Computed values

compound & space group & case & theory & calculated bandgap energy [eV] & measured \\
\hline
Nb8Au intermetallic & No. 139 & - & PBEsol & 0.00 & - \\
aluminum lead oxide (AlPbO3) & No. 162 & uniaxial [11-20] strain of +0.5% & HSE06 & 1.42 & - \\
cesium bromide (CsBr) & No. 194 & fixed CsI cell & HSE06 & 4.94 & unstrained CsBr (CsCl type, Pm-3m): band gap 7.3 eV (mostly low-temperature values) \\
ScZn2SbO6 & No. 146 & uniaxial [0001] strain of +3.6% & DD-RSH-CAM & 5.76 & - \\